Computed values

crystal, space group, system, lab value, method, remark, result
PbHgSeTe, P6₃mc, -, -, PBE+D3(BJ), -, hole mass (harmonic mean over directions) 0.528 m_e
hexagonal WC, P-6m2, on the lattice of WN, -, DFT-r2SCAN, -, density of states within about 0.2 eV of the Fermi level 0.140 states/eV per atom
GaSb, R-3m, -, -, DFT-PBEsol, doubtful, density of states within about 0.2 eV of the Fermi level 0.041 states/eV per atom
L10 NiFe, P4/mmm, -0.75% uniaxial strain along [001], "unstrained Fe0.5Ni0.5 (alloy, Fm-3m): ordered moment = 2.54 μB (single crystal, for Fe, 300 K, disordered, neutron scattering)", LAK, -, density of states within about 0.2 eV of the Fermi level 0.611 states/eV per atom; mean Fermi velocity 4.992 10⁵ m/s; spin polarisation near the Fermi level -59.28 %; largest spin moment on one atom 3.024 μB
ZrSiC₂, R3m, -, -, DFT-PBE, -, hole mass (harmonic mean over directions) 0.771 m_e
CsCoTiF₇, Cmcm, -, -, DFT-r2SCAN, -, largest spin moment on one atom 2.740 μB
zeta′-Au₅Sn, -, +1.5% biaxial strain in the (0001) plane, -, DFT-r2SCAN, -, density of states within about 0.2 eV of the Fermi level 0.291 states/eV per atom
Pb₅STe₄, I4/mmm, -, -, GFN1-xTB (tight binding), -, volume 28.8 Å³/atom